PBE predicts that ZrSbH$_3$ [Cmcm] has a density of 5.919 g/cm^3, a ⟨d$_{NN}$⟩ of 2.002 Å, a lattice parameter a of 3.885 Å, a b-axis length of 10.84 Å, a lattice parameter c of 5.758 Å and a mean bond length between the Sb site and its 2 nearest neighbours of 1.962 Å. PBE gives MoFeP [Pnma] a V/N of 12 Å³ per atom.